Formula & Symmetry & Case & Theory & Remark & Result \\
\hline
L10 CoNi (110) & - & thickness t = 5.1 Å & WC & - & total magnetic moment per atom 1.3 Bohr magnetons per atom \\
YLuHf4C3N3 & P2/m & - & HSE & doubtful: it includes the strain energy of another functional's geometry & enthalpy of formation -1.5 eV atom⁻¹ \\
Ca2RhPdN & P4/mmm & O at the N position (O_N), 1 in every 6 substituted & PBEsol+DMFT & - & largest lasting magnetic moment of any d shell in the paramagnetic regime 0.094 Bohr magnetons; largest instantaneous d-shell magnetic moment 1.200 Bohr magnetons \\
MgZn2WO6 & R3 & Al at the Zn position (Al_Zn) (3-fold site), 1 in every 8 substituted & DD-r²SCANH & - & calculated largest energy gap near the Fermi level 3.653 eV; calculated energy of the lowest unoccupied state relative to the highest occupied state 0.688 eV; total magnetic moment per cell 1 Bohr magnetons; maximum local spin moment 0.184 Bohr magnetons \\